## B-doped wurtzite AlN with B on 16.7% of cation sites, confined to alternate (0001) planes, Al40B8N48 supercell, cell shape and volume relaxed to zero stress
DFT (r2SCAN) results
remark: the same calculation in r2SCAN+rVV10 missed its lab check
kt²: 6.1 %

## wz-Al0.75Sc0.25N with Zr and compensating vacancies on 6.25% and 2.08% of the cation lattice sites, respectively, (0001) film, εxx = εyy = +1%, single SQS cell (Al32Sc12Zr3N48)
DFT (r2SCAN) results
remark: the same calculation in r2SCAN+rVV10 missed its lab check
kt²: 22.3 %

## Sc-doped wurtzite AlN with Sc on 41.7% of cation sites, confined to alternate (0001) planes, Al28Sc20N48 supercell, cell shape and volume relaxed to zero stress
hybrid DFT (HSE06) results
remark: the same calculation in r2SCAN+rVV10 missed its lab check
kt²: 15.0 %

## wurtzite Al0.75Sc0.25N alloyed with In at 16.7% of the cation sites, 0 GPa, Al28Sc12In8N48 quasirandom supercell, single configuration
DFT (PBEsol) results
remark: the same calculation in r2SCAN+rVV10 missed its lab check
kt²: 13.0 %

## wz-AlN with Si and compensating vacancies on 18.8% and 6.25% of the cation lattice sites, respectively, 0 GPa, Al36Si9N48 quasirandom supercell, single configuration
DFT (r2SCAN) results
remark: the same calculation in r2SCAN+rVV10 missed its lab check
kt²: 6.5 %

## wurtzite AlN alloyed with Li and V at 4.17% and 4.17% of the cation sites, respectively, 0 GPa, Al44Li2V2N48 quasirandom supercell, single configuration
DFT-LDA results
remark: the same calculation in r2SCAN+rVV10 missed its lab check
kt²: 9.1 %

## La-doped wurtzite AlN with La on 16.7% of cation sites, confined to alternate (0001) planes, Al40La8N48 supercell, cell shape and volume relaxed to zero stress
DFT (PBEsol) results
remark: the same calculation in r2SCAN+rVV10 missed its lab check
kt²: 4.6 %

## wurtzite AlN alloyed with Y at 16.7% of the cation sites, (0001) film, εxx = εyy = 0%, single SQS cell (Al40Y8N48)
DFT (r2SCAN) results
remark: the same calculation in r2SCAN+rVV10 missed its lab check
kt²: 9.3 %

## wurtzite Al0.67Sc0.33N alloyed with Y at 8.33% of the cation sites, (0001) film, εxx = εyy = 0%, single SQS cell (Al28Sc16Y4N48)
r2SCAN+rVV10 results
remark: this method missed its lab check
kt²: 21.9 %

## wurtzite AlN alloyed with Ca and Ge at 25% and 25% of the cation sites, respectively, 0 GPa, Al24Ca12Ge12N48 quasirandom supercell, single configuration
DFT-LDA results
remark: the same calculation in r2SCAN+rVV10 missed its lab check
kt²: 8.3 %

## wurtzite Al0.67Sc0.33N alloyed with La at 16.7% of the cation sites, (0001) film, εxx = εyy = +2%, single SQS cell (Al24Sc16La8N48)
DFT-LDA results
remark: the same calculation in r2SCAN+rVV10 missed its lab check
kt²: 22.0 %

## wurtzite Al0.75Sc0.25N with La on 8.33% of the cation sites, (0001) film at +1% biaxial strain, one quasi-random Al32Sc12La4N48 cell
DFT (PBEsol) results
remark: the same calculation in r2SCAN+rVV10 missed its lab check
kt²: 20.3 %